{"compound": "SrTeS2", "space_group": "C2/c", "system": "electron carriers", "method": "HSE06 with spin–orbit coupling", "maximum power factor divided by relaxation time at 300 K [×10¹⁰ W/(m K² s)]": 11, "maximum power factor divided by relaxation time at 600 K [×10¹⁰ W/(m K² s)]": 40, "maximum power factor divided by relaxation time at 900 K [×10¹⁰ W/(m K² s)]": 77}
{"compound": "ThFe4Al8", "space_group": "I4/mmm", "method": "DFT (PBEsol)", "ρ (I ∥ a) at 300 K [μΩ cm]": 33, "c-axis resistivity at 300 K [μΩ cm]": 48}
{"compound": "CuGa3As2Se2", "space_group": "P-4m2", "system": "hole transport", "method": "HSE06 with spin–orbit coupling", "thermoelectric power at 300 K and a carrier density of 1e+18 cm⁻³ [uV/K]": 451, "thermoelectric power at 300 K and a carrier density of 1e+19 cm⁻³ [uV/K]": 269, "thermoelectric power at 300 K and a carrier density of 1e+20 cm⁻³ [uV/K]": 128, "thermoelectric power at 300 K and a carrier density of 1e+21 cm⁻³ [uV/K]": 37}
{"compound": "Ca2RhAgN", "space_group": "P4/mmm", "method": "r2SCAN meta-GGA", "ω_p (E ∥ a) [eV]": 2.7, "c-axis plasma frequency [eV]": 7.1}